DFT results

1. BF3 adsorbed on α-cristobalite SiO2(101) with 4.9 × 10¹⁴ single silanols per cm², adsorbed as the whole molecule, 0.61 per square nanometre: r2SCAN+rVV10 deformation energy of the surface 0.27 eV, deformation energy of the adsorbate 0.92 eV, interaction energy of the deformed adsorbate and surface -1.90 eV, nonlocal dispersion term of the adsorption energy -0.14 eV, zero-point energy change on adsorption 0.03 eV, highest harmonic wavenumber of the adsorbate 1293 cm-1
2. p(2×1)-O/Mo(110) (0.5 ML, threefold hollow), C atom (in C3H7Cl2Si; bonded to 3 H and C) of reacted Si(nPr)Cl3 (split into C3H7Cl2Si (on O) and Cl (on Mo)), areal coverage of 0.89 per square nanometer: RPBE ΔSCF on r2SCAN+rVV10 geometries (remark: not checked against measurements; other products may be lower) core-level C 1s binding-energy shift (relative to C bonded to 3 H and C in gaseous Si(nPr)Cl3, after adding the adsorbate-free surface's work function) -1.23 eV